Task: estimate the HSE result for BSi2As in I-42d.
Answer: cell volume per atom 16.2 A^3/atom